Simulation summary

When the (100) surface of Au2SnBi [Pmmn] (6.6 Å film) is calculated with r2SCAN+SOC, the workfunction is 4.47 eV.
When the (10-10) surface of hcp Ba [P63/mmc] (11.3 Å film) is calculated with optB88-vdW, the workfunction is 2.53 eV. Experiment gives Ba (Im-3m) a work function of 2.52 eV (approximate, photoelectric threshold).
When a two-dimensional crystal of V2CAs2 [No. 166] (layer count 1) is calculated with rVV10, the workfunction is 5.08 eV.
We ran GGA-PBEsol on a HfTiPdCu(1 1 0) slab [No. 99] (d_slab = 4.5 Å) and found that its workfunction is 4.14 eV.
We ran GGA-PBEsol on a (010) film of MgIn3Sn2 (about 14 Å thick (on the ordered crystal's own axes), with Ge for the outermost Sn) and found that its workfunction is 4.14 eV.
When a rutile VO2(1 0 1) slab (d_slab = 4.8 Å) is calculated with GGA-PBEsol, the workfunction is 5.07 eV. When VO2 (P21/c) is measured, the work function is 4.81 eV.
We ran GGA-PBEsol on the (001) surface of AgCu3 [Imma] (14.7 Å film) and found that its workfunction is 4.63 eV.
When a sheet of Mo3Re2S7Te3 [Cm] (2 layers) is calculated with LDA (remark: doubtful), the workfunction is 5.36 eV.
We ran LDA on a (001)-cut slab of TiCoGa2 (roughly 9 angstroms thick, using the ordered phase's crystallographic axes, outermost gallium atoms replaced by indium) and found that its workfunction is 4.19 eV.
When a TiCu2(10-10) slab [No. 191] (d_slab = 3.6 Å) is calculated with HSE, the workfunction is 4.72 eV.
We ran GGA-PBEsol on a TiBi2(0 1 0) slab [No. 70] (d_slab = 7.6 Å) and found that its workfunction is 4.06 eV.
When an YB2C2(1 0 1) slab [No. 140] (d_slab = 8.5 Å) is calculated with TASK, the workfunction is 2.50 eV.
When a FeZn(1 1 0) slab [No. 123] (d_slab = 10.7 Å) is calculated with GGA-PBEsol, the workfunction is 4.38 eV.
When a TaNb8(1 0 0) slab [No. 139] (d_slab = 4.9 Å) is calculated with r²SCAN, the workfunction is 3.58 eV.
We ran HSE on a (101)-cut slab of Ir3Si (approx. thickness 11 Å, Pt instead of the outermost Ir) and found that its workfunction is 5.18 eV.
When the (101) surface of Hf4ZrFe5 [P4/mmm] (9.1 Å film) is calculated with GGA-PBEsol, the workfunction is 3.83 eV.
When a FeNi5(0 1 0) slab [No. 65] (d_slab = 10.4 Å) is calculated with r²SCAN, the workfunction is 4.70 eV.
We ran r²SCAN on a ZrTa2(10-10) slab [No. 194] (d_slab = 14.4 Å) and found that its workfunction is 3.85 eV.
We ran LDA on a CaMnFeGe2(1 0 0) slab [No. 119] (d_slab = 7.7 Å) and found that its workfunction is 4.08 eV.
We ran HSE on a Ca2Cu2Ga(0 1 0) slab [No. 15] (d_slab = 11.1 Å) and found that its workfunction is 3.12 eV.
We ran GGA-PBEsol on the (001) surface of Ta2Ru [I4/mmm] (14.5 Å film) and found that its workfunction is 4.30 eV.
We ran r²SCAN on a (010)-cut slab of La3Pd3Ge (roughly 9 angstroms thick, using the ordered phase's crystallographic axes, outermost lanthanum atoms replaced by yttrium) and found that its workfunction is 3.41 eV.
We ran HSE on a Ta4FeRh(1 0 1) slab [No. 124] (d_slab = 7.8 Å) and found that its workfunction is 4.30 eV.
When a SrCuZnGe2(1 0 0) slab [No. 129] (d_slab = 8.6 Å) is calculated with LDA, the workfunction is 3.78 eV.
When a (001)-cut slab of NiPt (approx. thickness 8 Å, Co instead of the outermost Ni) is calculated with GGA-PBEsol, the workfunction is 5.37 eV.
We ran HSE on a MnCu3Al6(11-20) slab [No. 156] (d_slab = 4.1 Å) and found that its workfunction is 4.39 eV.
We ran LDA on a (10-11) film of AlB2 (about 10 Å thick, with Mn for the outermost Al) and found that its workfunction is 4.90 eV.
When the (100) surface of BaAg2GaGe [P4/nmm] (4.5 Å film) is calculated with r²SCAN, the workfunction is 3.00 eV.
We ran r2SCAN+SOC on an Au3Ag7(1 0 0) slab [No. 12] (d_slab = 14.4 Å) and found that its workfunction is 4.43 eV.
We ran GGA-PBEsol on the (110) surface of RuRh3 [P4/mmm] (7.5 Å film) and found that its workfunction is 5.18 eV.
We ran optB88-vdW on a SrPt4Ga2(0 0 1) slab [No. 136] (d_slab = 6.0 Å) and found that its workfunction is 4.05 eV.
When the (11-20) surface of Ti2NAs [R3m] (7.8 Å film) is calculated with LDA, the workfunction is 4.30 eV.